DFT results

At the B3LYP-D4/C-PCM with no outer waters level, aqueous [Cu(C6H6NO6)(H2O)]²⁻ (roughly tetrahedral, singlet, ligand bound by 1 amine N and 2 carboxyl O; ligand, in any protonation state: nitrilotriacetate) shows a distance from the most positive H to its bonded O atom of 0.969 Å, a zero-point vibrational energy of 405.1 kJ/mol and a Cu coordination number of 4.

According to B3LYP-D4/C-PCM with no outer waters, the dication [VO(H₂O)₅]²⁺ in water (octahedral, S = 1/2) has a distance from the most positive H to its bonded O atom of 0.973 Å, a zero-point vibrational energy of 335.9 kJ/mol and a V coordination number of 6.

At the B3LYP-D4/C-PCM with no outer waters level, [Sn(C₂H₄NO₂)(H₂O)₂]+ (solvent: water) (distorted seesaw, singlet, ligand bound by 1 amine N and 1 carboxyl O; ligand, in any protonation state: glycinate) shows a distance from the most positive H to its bonded O atom of 0.973 Å, a zero-point vibrational energy of 310.2 kJ/mol and a Sn coordination number of 4.

According to B3LYP-D4/C-PCM with no outer waters, [Co(C₅H₁₀NO₂S)(H₂O)₃]+ (solvent: water) (octahedral, quartet, ligand bound by 1 amine N, 1 carboxyl O and 1 thioether S; ligand, in any protonation state: L-methioninate) has a distance from the most positive H to its bonded O atom of 0.971 Å, a zero-point vibrational energy of 603.7 kJ/mol and a Co coordination number of 6.